DFT results

Q: What does r²SCAN with independent particles and HSE06's gap, at 266 nm give for zircon-type HfSiO4 (gap: HSE06, wavelength: 266, thickness: 500)?
A: The refractive index at 266 nm (for photon energies below the direct gap) is 1.98 and the birefringence Δn at 266 nm for a photon energy below the direct gap is 0.058.